Calculated properties

gas-phase dissociative electron attachment e⁻ + RuH(iPr-amd)(CO)2 → Ru(iPr-amd)(CO)2⁻ + H, iPr-amd: N,N'-diisopropylacetamidinato | B2GP-PLYP-D3(BJ)//ωB97X-D3(BJ) (remark: not checked against measurements) | thermochemical threshold Eth(0 K): 0.64 eV
monoclinic zirconia, complex formed by substitutional Cl on the O site and substitutional C on the O site, charge 0, spin 1/2, on the O site with 4 Zr at a mean 2.21 Å and the O site with 3 Zr at a mean 2.09 Å, about C1 symmetry, nucleus: Zr with 6 O at 2.09 to 2.23 Å, 1 C at 2.27 Å and 1 Cl at 3.24 Å, 2.27 Å from the atom with the most spin | hybrid DFT (HSE06) (remark: this charge is never the stable one) | e²qQ/h (⁹¹Zr): 26.7 MHz | ηQ: 0.68 | integrated spin magnetization in the atom's Voronoi volume: 0.005 electrons | s-projected spin magnetization within the atom's PAW sphere: -0.001 electrons | atomic f spin population ρf (PAW sphere): 0.001 electrons
amorphous GaZnO_x (Ga/Zn = 2/1), O atom (bonded to 2 Ga and 2 Zn at 1.89 to 2.49 Å), defect-free, quenched sample 7 | LAK on r2SCAN geometries (remark: such values missed their lab check; a learned potential made the glass) | C_Q(¹⁷O): 3.50 MHz
hydroxylated α-Al2O3(0001) substrate with 5.1 × 10¹⁴ terminal and 5.1 × 10¹⁴ bridging OH groups per cm², Zr atom (in C9H17N2Zr; bonded to 2 N and 5 C, and to O of the surface) of the adsorbed product of the step O-H* + ZrCp(NMe2)3 → O-Zr(C5H5)(NMe2)2* + HNMe2, coverage 0.73 per nm² | r2SCAN ΔSCF on r2SCAN+rVV10 geometries (remark: not checked against measurements; the product may have lower forms; less sure for a transition metal in a compound) | Zr 3d5/2 core-level shift (CLS) vs. gas-phase CpZr(NMe2)3 Zr bonded to 3 N and 5 C: 1.43 eV | initial-state part of the Zr 3d5/2 shift (relative to Zr bonded to 3 N and 5 C in gaseous ZrCp(NMe2)3): 1.96 eV | final-state (screening) part of the Zr 3d5/2 shift (relative to Zr bonded to 3 N and 5 C in gaseous ZrCp(NMe2)3): -0.53 eV